crystal  space group  case  lab value  method  remark  magnetic moment [μB/atom]
Mn2SnO4 (manganese orthostannate)  Cmmm  -  Mn2SnO4 (spinel, Fd-3m): saturation moment per atom 0.05 μB (0 K)  r²SCAN  -  0.0
Mn3Pt  Pm-3m  -  -  GGA-PBEsol  -  0.5
MoO2Sn  C2/m  -  -  r2SCAN+rVV10  -  0.0
MgMnC2O6  R-3  -1% biaxial strain in the (10-10) plane  -  M08-SO  -  0.5
Ba2O6RuZn  Fm-3m  -  -  GGA-PBEsol  not the ground state  0.2
Co3Mo  Pm-3m  -  -  WC  -  0.1
O6PbRuTe  P312  under biaxial strain of -2% in the (0001) plane  -  r²SCAN  -  0.2
B2 CoFe  Pm-3m  -  saturation moment per atom 2.4 μB (nearly complete atomic order)  GGA-PBEsol  -  2.3
CuInMn2Te4  I-42m  -  -  TASK  -  0.0
Co2Ir2Rh  Cmcm  -  -  GGA-PBEsol  -  0.4
AgCoZr4  P4/mmm  -  -  HSE  -  0.2
VS2 (vanadium disulfide)  P6_3mc  -  -  GGA-PBEsol  -  0.2